Computed values

KLaHf2O6 (space group Fm-3m, cubic) | revPBE (remark: doubtful: it includes the strain energy of another functional's geometry) | energy difference ΔE with respect to the Amm2 phase: 96.79 meV atom⁻¹